Calculated properties

formula & symmetry & case & theory & remark & result \\
\hline
ordered Zr0.5Ti0.5Se2 & P2/m & Al on the Ti site, 1 in 4 & rVV10 & - & mean density of states in a window of roughly ±0.4 eV centred on E_F 0.247 states/eV per atom \\
ordered W0.5Mo0.5C & Imm2 & S on the C site (next to 4 Mo and 2 W), 1 in 16 & DFT (PBEsol) & - & mean density of states in a window of roughly ±0.4 eV centred on E_F 0.181 states/eV per atom \\
LaRh2Cu4 & I4/mmm & Zr on the La site, 1 in 4 & vdW-DF3-opt1 & - & mean density of states in a window of roughly ±0.4 eV centred on E_F 0.770 states/eV per atom \\
Y3PtGa3 & P-1 & neutral H interstitial defect, 28-atom cell & r2SCAN meta-GGA & - & mean density of states in a window of roughly ±0.4 eV centred on E_F 0.556 states/eV per atom \\
Ti5Al2C3 MAX phase & - & - & r2SCAN meta-GGA & - & mean density of states in a window of roughly ±0.4 eV centred on E_F 0.324 states/eV per atom \\
Ir5In2Sn5 & I4mm & neutral antisite In on the Ir sublattice (9-fold site), 36-atom cell & r2SCAN meta-GGA & - & mean density of states in a window of roughly ±0.4 eV centred on E_F 0.352 states/eV per atom \\
Zr2Sn & P63/mmc & - & HSE06 hybrid DFT & - & mean density of states in a window of roughly ±0.4 eV centred on E_F 0.387 states/eV per atom \\
TaRhP & P31m & - & TM & doubtful: the average over energy may be far from the value at the Fermi level itself, and can even change the other way & mean density of states in a window of roughly ±0.4 eV centred on E_F 0.524 states/eV per atom \\
Ba2AgZn3 & Fmmm & Li on the Ag site, 1 in 4 & r2SCAN meta-GGA & - & mean density of states in a window of roughly ±0.4 eV centred on E_F 0.736 states/eV per atom \\
Pd5Au2Ag & Pbam & neutral Au vacancy, 32-atom cell & OFR2 & - & mean density of states in a window of roughly ±0.4 eV centred on E_F 1.108 states/eV per atom \\
Mg3AgCu2 & P4/mmm & neutral vacancy on the Cu sublattice, 24-atom cell & HISS & - & mean density of states in a window of roughly ±0.4 eV centred on E_F 0.267 states/eV per atom \\
V9ZnSi17 & C2 & - & BEEF-vdW & - & mean density of states in a window of roughly ±0.4 eV centred on E_F 0.464 states/eV per atom \\
ZrNbTi6Si8 & P2/m & neutral vacancy on the Ti sublattice (site 3 of 4), 32-atom cell & TM & - & mean density of states in a window of roughly ±0.4 eV centred on E_F 0.604 states/eV per atom \\
Ti3AsN & Cmcm & neutral antisite N on the As sublattice, 30-atom cell & DFT (PBEsol) & - & mean density of states in a window of roughly ±0.4 eV centred on E_F 0.530 states/eV per atom \\
FeRhNi6 & P-6m2 & neutral antisite Fe on the Ni sublattice (site 2 of 2), 24-atom cell & r2SCAN meta-GGA & - & mean density of states in a window of roughly ±0.4 eV centred on E_F 0.903 states/eV per atom; spin polarization near E_F -63.77 %; net spin magnetic moment per cell 27.91 μB; largest on-site spin moment 3.232 μB \\
VNi3Se4 & P-43m & - & r2SCAN+rVV10 & - & mean density of states in a window of roughly ±0.4 eV centred on E_F 0.856 states/eV per atom \\
Mg3La4 & Cmmm & Cd on the Mg site, 1 in 12 & mBEEF & - & mean density of states in a window of roughly ±0.4 eV centred on E_F 1.336 states/eV per atom \\
La3Ti4O12 & Amm2 & neutral vacancy on the La sublattice (site 1 of 3), 38-atom cell & DFT (PBEsol) & - & mean density of states in a window of roughly ±0.4 eV centred on E_F 0.408 states/eV per atom \\
ordered Hf0.25Zr0.75Bi & Pmmn & - & DFT-LDA & - & mean density of states in a window of roughly ±0.4 eV centred on E_F 0.609 states/eV per atom \\
Ca3YAu4 & Im-3m & Mg on the Ca site, 1 in 12 & r2SCAN meta-GGA & - & mean density of states in a window of roughly ±0.4 eV centred on E_F 0.593 states/eV per atom \\
C15 TaCr2 & - & - & LAK & - & mean density of states in a window of roughly ±0.4 eV centred on E_F 0.871 states/eV per atom \\
MnPtCu2 & I4/mmm & - & HSE06 hybrid DFT & - & mean density of states in a window of roughly ±0.4 eV centred on E_F 0.265 states/eV per atom; spin polarization near E_F -22.73 %; largest on-site spin moment 4.370 μB \\
TaIr3Si2 & P4/mmm & - & r2SCAN+D3(BJ) & - & mean density of states in a window of roughly ±0.4 eV centred on E_F 0.428 states/eV per atom \\
TiPd2 & I4/mmm & Lu on the Pd site, 1 in 18 & DFT (PBEsol) & - & mean density of states in a window of roughly ±0.4 eV centred on E_F 0.606 states/eV per atom \\